First-principles data

intermetallic ScCo<sub>2</sub>In in Fm-3m
functional: optB86b-vdW
remark: without LO-TO splitting
highest zone-center phonon frequency: 256 cm-1

Nb8Ag in I4/mmm
functional: PET-OMat-S (machine-learned potential)
remark: without LO-TO splitting
highest zone-center phonon frequency: 210 cm-1

Sr<sub>4</sub>Zn<sub>2</sub>SbAsBi<sub>2</sub> in Cm
functional: DFT-r2SCAN
remark: without LO-TO splitting
highest zone-center phonon frequency: 219 cm-1

K<sub>2</sub>Fr<sub>2</sub>OCl<sub>2</sub> in I4/mmm
functional: optPBE-vdW
remark: without LO-TO splitting
highest zone-center phonon frequency: 266 cm-1

intermetallic Sc<sub>2</sub>TiMnAu<sub>8</sub> in I4/mmm
functional: DFT-PBEsol
remark: without LO-TO splitting
highest zone-center phonon frequency: 256 cm-1

intermetallic Hf<sub>2</sub>ZrRh in P4/mmm
functional: DFT-PBEsol
remark: without LO-TO splitting
highest zone-center phonon frequency: 188 cm-1

Al4CO4 in Cmc21, +1% uniaxial strain along [010]
functional: DFT-r2SCAN
remark: without LO-TO splitting
highest zone-center phonon frequency: 915 cm-1

Al5P2AsN2 in I-4m2, at 3 GPa
functional: DFT (LDA)
remark: without LO-TO splitting
highest zone-center phonon frequency: 642 cm-1

CsPbIrH6 in P3m1
functional: DFT-PBEsol
remark: without LO-TO splitting
highest zone-center phonon frequency: 2026 cm-1

Ti3Te2 in I4/mmm, on the lattice of Hf3Te2
functional: rVV10
remark: without LO-TO splitting
highest zone-center phonon frequency: 280 cm-1

intermetallic AuCu in I4<sub>1</sub>/amd
functional: DFT-r2SCAN
remark: without LO-TO splitting
highest zone-center phonon frequency: 171 cm-1

intermetallic Ta<sub>3</sub>Tl in P4/mmm
functional: PET-OMAD-S (machine-learned potential)
remark: without LO-TO splitting
highest zone-center phonon frequency: 189 cm-1